DFT results

Formula; System; Functional; Remark; Hydride-to-hydroxyl conversion energy at charge -1 with two electrons trapped beside the OH [eV]
interstitial H in amorphous In-Ga oxide (In:Ga = 3:1); mean over sites; HSE06; "a learned potential made the glass; not checked against measurements; some of its traps are shallow in r2SCAN, and may ionise in a larger cell"; -0.52
H_i defect in amorphous In-Zn oxide, cation ratio In:Zn = 1:2; mean over sites; DD-PBE0; "a learned potential made the glass; not checked against measurements; some of its traps are shallow in r2SCAN, and may ionise in a larger cell"; -0.26